Simulation summary

| compound | symmetry | case | method | remark | result |
|---|---|---|---|---|---|
| ordered AgGaTe1.5Se0.5 | No. 5 | - | r²SCAN+rVV10 | - | magnetic moment per atom 0.00 Bohr magnetons per atom |
| CsLa2AgSe4 | Cmcm | - | DFT-HSE06 | - | calculated band gap Eg 2.11 eV |
| Al7RuNbSi15O42(O2)3 | No. 1 | - | r²SCAN+rVV10 | - | E_f -2.80 eV atom⁻¹ |
| ordered Ba0.5Ca0.5H2 | No. 2 | - | DFT-r2SCAN | - | atomic volume 15.2 A^3/atom |
| Mg2SI2 | No. 164 | - | r²SCAN+rVV10 | - | magnetic moment per atom 0.00 Bohr magnetons per atom |
| BaCuSi | P213 | (201) surface | DFT-r2SCAN | - | work function 2.95 eV |
| Mg2Ni3Pt | R-3m | - | DFT-r2SCAN | the magnetic order is undecided | largest atom-resolved magnetic moment 0.34 μ_B; volume magnetization μ0M 0.14 T; magnitude of the spin polarization at the Fermi level 19 %; FM stabilisation energy against the most favourable competing order 2 meV per magnetic atom |
| AgCdSCl (0 0 1) surface | No. 115 | - | r²SCAN+rVV10 | - | semilocal ionization energy 6.52 eV; electron affinity Eea calculated with a semilocal XC functional 5.81 eV |
| UV2O8 | No. 62 | - | DFT-r2SCAN | - | formation energy of a surface O vacancy 3.42 eV |
| Hf5PbSnB8 | P3m1 | - | DFT-r2SCAN | - | shear modulus μ 120 GPa; modulus of elasticity in tension 280 GPa |
| ordered Mg0.75Cd0.25Te | No. 115 | - | HSEsol | - | magnetic moment per atom 0.00 Bohr magnetons per atom |
| AcPt2As2 | No. 62 | - | DFT-r2SCAN | - | atomic volume 21.5 A^3/atom |
| MgPdUO6 | No. 149 | - | DD-RSH-CAM with spin-orbit coupling | - | calculated band gap Eg 3.65 eV |
| Y2RuAl (1 1 1) surface | No. 225 | - | DFT-r2SCAN | - | surface energy γ 1.07 J/m^2 |
| Ti6N5 | No. 12 | - | DFT-r2SCAN | - | E_f -1.85 eV atom⁻¹ |
| Tl2Se | P-3m1 | - | r²SCAN+rVV10 | - | atomic volume 31.5 A^3/atom |
| Ba3Bi2O | Cmcm | (150) surface | r²SCAN+rVV10 | - | surface energy γ 0.51 J/m^2 |
| Li3Ti3V5Co8Ge8 (20-25) surface | No. 160 | spin-paired calculation | DFT-r2SCAN | may be polar | surface energy γ 2.24 J/m^2 |
| Dy2CdO2(BH4)2Br2 | No. 147 | - | r²SCAN+rVV10 | 4f moments left out | magnetic moment per atom 0.00 Bohr magnetons per atom |
| Sc2Bi2N | No. 164 | - | DFT-r2SCAN | - | magnetic moment per atom 0.00 Bohr magnetons per atom |
| antifluorite Be2Si | - | - | DFT-r2SCAN | - | calculated band gap Eg 0.00 eV |
| Cs2HfTe3 | Cmcm | - | DFT-r2SCAN | - | magnetic moment per atom 0.00 Bohr magnetons per atom |
| Ag4Cd2Al3 | No. 38 | - | DFT-r2SCAN | - | atomic volume 17.6 A^3/atom |
| Mg3Hg2Be5F20 | Fddd | - | DFT-r2SCAN | - | shear modulus μ 36 GPa; modulus of elasticity in tension 96 GPa |
| BeInSiN3 | No. 9 | - | DFT-r2SCAN | - | magnetic moment per atom 0.00 Bohr magnetons per atom |
| CsY3Te4 (0001) surface | No. 166 | terminated at a different atomic plane | r²SCAN+rVV10 | - | surface energy γ 0.60 J/m^2 |
| CsHf12N15 | No. 162 | - | DFT-r2SCAN | - | atomic volume 15.0 A^3/atom |
| B2 MgTl | No. 221 | - | DFT-r2SCAN | - | crystal density 7.93 g/cm3; E_hull (compound itself excluded from the hull) 12 meV per atom; atomization energy per atom 1.93 eV atom⁻¹; N(EF) 0.34 per eV per atom |
| YGa2 | No. 191 | Te at infinite dilution | DFT-r2SCAN | - | binding energy Eb of the Te–vacancy pair 1.64 eV |
| Na2ZnNiO4 | No. 13 | element: O | DFT-r2SCAN | - | formation energy of a surface O vacancy 1.26 eV |
| B5C6N5 | No. 8 | - | r²SCAN+rVV10 | - | crystal density 2.30 g/cm3; E_hull (compound itself excluded from the hull) 47 meV per atom; atomization energy per atom 7.19 eV atom⁻¹ |
| CaSc4O6 | No. 63 | - | DFT-r2SCAN | - | E_f -3.47 eV atom⁻¹ |